compound & symmetry & system & functional & density of states within about 0.2 eV of the Fermi level [states/eV per atom] \\
\hline
monoclinic MoReNi4 & #12 & (100) face, 11.5 Å thick film & PBE & 0.982 \\
B2 CoAl & - & (110) face, 18.1 Å thick film & r2SCAN & 0.430 \\